Computed values

* 2H-MoS2 (space group P63/mmc), Re on Mo's site next to Se on S's site, 2H polytype, at the measured lattice, charge +1, atom: Mo with 5 S at 2.40 Å and 1 Se at 2.52 Å, 2.5 Å from the defect: r2SCAN ΔSCF (remark: such values missed their lab check, which had only other elements) Mo 3d binding energy shift with respect to the pristine bulk 0.40 eV, initial-state component of the molybdenum 3d XPS chemical shift, referenced to the defect-free host 0.41 eV, screening contribution to the Mo 3d binding-energy shift with respect to the pristine crystal -0.01 eV